Simulation summary

Crystal; Space group; Method; Result
MgHf₃Ru₂ intermetallic; P4/mmm; DFT-r2SCAN; "ε″ (interband, 3 eV) 13; ε″ (interband, 5 eV) 12"
B2 O6 Ra2 Yb1; C2/m; DFT-r2SCAN; "volume-normalized absorption cross section of a small nanosphere in water (400–700 nm) 5.3 μm²/μm³; volume-normalized absorption cross section of a small nanosphere in water (700–1350 nm) 3.1 μm²/μm³"